DFT results

Crystal & Space group & Case & Theory & Calculated energy band gap [eV] \\
\hline
CaLa2Pt2 & P4/mbm & (100) surface, 7.9 Å film & HSE06 hybrid DFT & 0.0 \\
Pd3Ag4 & Immm, no. 71 & (010) face, 7.9 Å film & HSE06 hybrid DFT & 0.0 \\
cubic double perovskite Ba2YMoO6 & - & (110) face, 8.8 Å film & HSE06 hybrid DFT & 0.0 \\
MgCd3STe3 & P3m1, no. 156 & (11-20) face, 4.5 Å film & HSE06 hybrid DFT & 3.3 \\
BaIrCu & C2/m, no. 12 & - & r2SCAN meta-GGA & 0.0 \\
Ca2WO5 & C2, no. 5 & - & HSE06 hybrid DFT & 5.2 \\
SrNi2Zn3 & Cmcm, no. 63 & - & vdW-DF2 & 0.0 \\
CoPdNi2 & P4/mmm, no. 123 & (110) face, 9.1 Å film & HSE12s & 0.0 \\
LuAu3 & - & (100) slab, about 7 Å thick, with Pd for the outermost Au & HSE06 hybrid DFT & 0.0 \\
AcScTeO6 & P312, no. 149 & - & HISS & 5.8 \\
Zr3Pt3ZnAl2 & - & (010) slab, about 12 Å thick ({10-10} on the underlying hexagonal axes) & HISS+SOC & 0.0 \\
CsPSSe2 & Immm, no. 71 & (110) face, 5.7 Å film & DFT-LDA & 1.6 \\
Cd2Zn2S3Te & R3m & (11-20) surface, 4.0 Å film & DFT (PBEsol) & 2.4 \\
CoTi2Si2 & P4/mbm, no. 127 & (100) face, 5.9 Å film & HSE06 hybrid DFT & 0.0 \\
Pt2PdSn6 & P-3m1, no. 164 & (10-10) face, 15.7 Å film & DFT-LDA & 0.0 \\
EuZn2Si2 & Fmmm, no. 69 & - & HSE06 hybrid DFT & 0.0 \\